[r2SCAN+rVV10] SiH2(NEt2)2 adsorbed on bare NiSi(010), in the setting Pnma, whose b is the shortest axis, intact molecule, surface coverage 0.44 nm^-2 (remark: the thin slab distorts; the surface is metastable, as it has a lower form): net Bader charge on the adsorbate = -0.18 e, work function change on adsorption = -0.89 eV